Calculated properties

We ran LAK on r²SCAN geometries on an O atom (neighbours Ga at 1.85 Å (which has 4 O), Zn at 1.91 Å (3 O), Ga at 1.92 Å (3 O); 3.11 Å from the defect) at an O vacancy holding two H (charge +1; as H2; the missing O was bonded to 1 Ga and 2 Zn; nearest metals Ga at 1.8 Å, Zn at 2.6 Å, Zn at 2.8 Å, In at 3.1 Å and Ga at 3.7 Å) in amorphous InGaZnO4 of low density (4.75 g/cm³) (remark: a learned potential made the glass; the structure isn't a minimum in HSE06; this form is never the stable one in HSE06) and found that its atomic s spin population ρ_s in the PAW sphere is 0.011 electrons and its p-orbital spin population in the atom's PAW sphere is 0.070 electrons.